First-principles data

| formula | space group | functional | formation energy [eV per atom] |
|---|---|---|---|
| AlCoF5 | Immm | r2SCAN+U | -3.19 |
| MgPaSe4Tl2 | P2/m | r2SCAN+rVV10 | -1.15 |
| L12 CrPt3 | Pm-3m | r2SCAN0 | -0.38 |
| Ba5SbSi2 | I4/mcm | DFT-r2SCAN | -0.74 |